orthorhombic RbSc$_{2}$Cl$_{7}$ in Cmmm, +3% biaxial (001) strain at constant perpendicular cell length
functional: DFT-HSE06
calculated minimum vertical band gap: 3.867 eV

rock-salt MgSe in Fm-3m, -0.75% uniaxial strain along [111]
functional: PBEsol+D3
strain energy: 0.430 meV per atom
uniaxial tensile stress (negative in compression): -0.880 GPa